| compound | space group | case | functional | remark | result |
|---|---|---|---|---|---|
| TaAl3 | I4/mmm | D022 structure, under a constant hydrostatic tension of 2 GPa, in shear on (001) along [010], other stresses relaxed, stress and strain counted from the hydrostatic state | DFT (r2SCAN) | - | lowest phonon frequency at 14% shear strain (small-supercell wavevectors, translational modes excluded, negative if imaginary) 2.56 THz |
| ruthenium monosilicide | Pm3̄m | [100] tensile test at a constant confining pressure of 8 GPa, other stresses relaxed, stress and strain measured from the hydrostatically compressed state | DFT (r2SCAN) | - | lowest phonon frequency at 7.5% tensile strain (small-supercell wavevectors, translational modes excluded, negative if imaginary) 2.09 THz; lowest phonon frequency at 8.8% tensile strain (small-supercell wavevectors, translational modes excluded, negative if imaginary) 0.76 THz |
| yttrium oxide | Ia3̄ | C-type structure, uniaxial tensile stress along [100] | DFT (r2SCAN) | past the first instability in r2SCAN | ν_min of the Γ optical modes at 20% tensile strain, imaginary as negative -1.96 THz |
| vanadium aluminum carbide | P6₃/mmc | MAX phase, (0001)[11̄00] shear, other stresses relaxed | DFT (r2SCAN) | - | lowest phonon frequency at 12.2% shear strain (small-supercell wavevectors, translational modes excluded, negative if imaginary) -0.18 THz |
| ceria | Fm3̄m | fluorite structure, (001)[110] shear, other stress components relaxed | DFT (r2SCAN) | past the first instability in r2SCAN | lowest phonon frequency at 21% shear strain (small-supercell wavevectors, translational modes excluded, negative if imaginary) -0.59 THz |
| ruthenium | Fm3̄m | tensile loading in the [110] direction, uniaxial stress state | DFT (r2SCAN) | - | lowest phonon frequency at 2.5% tensile strain (small-supercell wavevectors, translational modes excluded, negative if imaginary) 2.06 THz |
| zinc telluride | F4̄3m | tensile loading in the [100] direction, uniaxial stress state | DFT (r2SCAN) | - | lowest phonon frequency at 25% tensile strain (small-supercell wavevectors, translational modes excluded, negative if imaginary) 1.16 THz; lowest phonon frequency at 27.5% tensile strain (small-supercell wavevectors, translational modes excluded, negative if imaginary) 0.84 THz |
| indium arsenide | F4̄3m | shear plane (110), shear direction [001], remaining stresses zero | DFT (r2SCAN) | - | lowest phonon frequency at 26.2% shear strain (small-supercell wavevectors, translational modes excluded, negative if imaginary) -0.17 THz |